DFT results

At the rev-vdW-DF2 level, SiCH₃ adsorbed on the (10-12) facet of TaSi₂ with Si as the terminating layer shows a shortest Si_ads–Si_surf distance of 2.43 Å, a d_min(Si–Ta), adsorbate Si to surface Ta of 2.69 Å, a C–H bond length in the adsorbate of 1.10 Å and a C–Si bond length in the adsorbate of 1.89 Å.

At the rev-vdW-DF2 level, SiH3 adsorbed on Si-terminated tetragonal MoSi2(112) precovered with 12.1 O per nm² (1.24 nm² cell) (remark: the surface itself rearranges; the layer has a lower arrangement that the search missed; may include a further rebuilding of the surface) shows a shortest Si_ads–Si_surf distance of 2.46 Å, a d_min(Si–Mo), adsorbate Si to surface Mo of 2.67 Å, a d_min(H–Si), adsorbate H to surface Si of 1.85 Å and a longest Si-H bond length in the adsorbate of 1.59 Å.

According to r²SCAN+rVV10, SiCl₂ on clean Si(100)-p(2×2) with buckled dimers (coverage 0.85 per nm², intact) (remark: at best metastable, as a reacted form is lower in r2SCAN+rVV10) has a d(Si_ads–Si_surf), shortest of 2.31 Å and a largest change in Si–Cl bond distance upon adsorption of -0.032 Å.

At the rev-vdW-DF2 level, SiCl adsorbed on Si-terminated CoSi₂(111) precovered with 10.8 O per nm² (1.12 nm² cell) (remark: the surface itself rearranges; the layer rearranges into a lower form than its reference; an adsorbed state may be short-lived; the layer has a lower arrangement that the search missed; may include a further rebuilding of the surface) shows a shortest Si_ads–Si_surf distance of 2.27 Å, a d_min(Si–Co), adsorbate Si to surface Co of 2.47 Å and a Si–Cl bond length in the adsorbate of 2.08 Å.

According to rev-vdW-DF2, SiBrCH₃(ads) on TiSi(210) (Si-term., b < c < a) has a shortest Si_ads–Si_surf distance of 2.45 Å, a d_min(Si–Ti), adsorbate Si to surface Ti of 2.47 Å, a d_min(Br–Ti), adsorbate Br to surface Ti of 2.65 Å, a C–H bond length in the adsorbate of 1.10 Å, a C–Si bond length in the adsorbate of 1.89 Å and a Si–Br bond length in the adsorbate of 2.47 Å.

According to rev-vdW-DF2, SiH₃ on Cl-covered, Si-terminated TiSi₂(111) (C54 phase, Cl coverage 10.3 nm⁻²) (1.36 nm² cell) (remark: the surface itself rearranges; the layer rearranges into a lower form than its reference; the layer has a lower arrangement that the search missed; may include a further rebuilding of the surface) has a shortest Si_ads–Si_surf distance of 2.40 Å and a Si–H bond length in the adsorbate of 1.49 Å.

At the rev-vdW-DF2 level, SiI adsorbed on the (10-12) facet of NbSi₂ with Si as the terminating layer (remark: a pose with a barely broken bond is lower; some starts fell apart, so it may be short-lived) shows a shortest Si_ads–Si_surf distance of 2.40 Å, a d_min(Si–Nb), adsorbate Si to surface Nb of 2.67 Å and a Si–I bond length in the adsorbate of 2.48 Å.

According to rev-vdW-DF2, SiHI₂ on the silicon-terminated PtSi(011) surface, Miller index referred to axes b < a < c has a shortest Si_ads–Si_surf distance of 2.34 Å, an I–Si bond length in the adsorbate of 2.48 Å and a Si–H bond length in the adsorbate of 1.49 Å.

According to rev-vdW-DF2, Ni/Si-terminated NiSi(111) with adsorbed SiClCH₃ has a shortest Si_ads–Si_surf distance of 2.37 Å, a C–H bond length in the adsorbate of 1.10 Å, a C–Si bond length in the adsorbate of 1.88 Å and a Si–Cl bond length in the adsorbate of 2.10 Å.

At the rev-vdW-DF2 level, the SiH₂/CoSi(100) adsorption system (Co/Si-terminated, precovered with 12.8 Si atoms nm⁻²) (1.17 nm² cell) shows a shortest Si_ads–Si_surf distance of 2.32 Å and a longest Si-H bond length in the adsorbate of 1.50 Å.

According to rev-vdW-DF2, SiF3 adsorbed on Si-terminated NiSi2(111) has a shortest Si_ads–Si_surf distance of 2.33 Å and a F–Si bond length in the adsorbate of 1.60 Å.

At the rev-vdW-DF2 level, atomic Si on Si-precovered Mo(110) (16.9 Si/nm²) (1.12 nm² cell) shows a shortest Si_ads–Si_surf distance of 2.41 Å.

At the rev-vdW-DF2 level, SiCl(ads) on HfSi(210) (Si-term., b < c < a) (remark: some starts fell apart, so it may be short-lived) shows a shortest Si_ads–Si_surf distance of 2.39 Å, a d_min(Si–Hf), adsorbate Si to surface Hf of 2.72 Å, a d_min(Cl–Hf), adsorbate Cl to surface Hf of 2.52 Å and a Si–Cl bond length in the adsorbate of 2.34 Å.

According to rev-vdW-DF2, SiBr2Cl adsorbed on Si-terminated ZrSi2(021) (axes c < a < b) has a shortest Si_ads–Si_surf distance of 2.31 Å, a d_min(Br–Zr), adsorbate Br to surface Zr of 3.15 Å, a Cl–Si bond length in the adsorbate of 2.07 Å and a longest Si-Br bond length in the adsorbate of 2.29 Å.

At the rev-vdW-DF2 level, cyclo[CH(SiH)CHCHCHCH] adsorbed on Sc/Si-terminated ScSi(010) (axes c < a < b) (remark: the program warned about an electronic state) shows a shortest Si_ads–Si_surf distance of 2.39 Å, a d_min(Si–Sc), adsorbate Si to surface Sc of 2.65 Å, a d_min(H–Sc), adsorbate H to surface Sc of 2.07 Å, a d_min(C–Sc), adsorbate C to surface Sc of 2.75 Å, a Si–H bond length in the adsorbate of 1.61 Å and a Si–C bond length in the adsorbate of 1.97 Å.

At the rev-vdW-DF2 level, SiH₃SiH₂(ads) on Si-terminated WSi₂(112), tetragonal phase shows a shortest Si_ads–Si_surf distance of 2.35 Å, a Si–H bond length in the adsorbate of 1.50 Å and a Si–Si bond distance in the adsorbate of 2.35 Å.

According to rev-vdW-DF2, SiCl₂I₂ adsorbed on the (110) facet of Mo₃Si with Si as the terminating layer has a shortest Si_ads–Si_surf distance of 2.41 Å, a d_min(Cl–Mo), adsorbate Cl to surface Mo of 2.55 Å, a d_min(I–Mo), adsorbate I to surface Mo of 2.85 Å, a longest Cl-Si bond length in the adsorbate of 2.31 Å and a longest Si-I bond length in the adsorbate of 2.88 Å.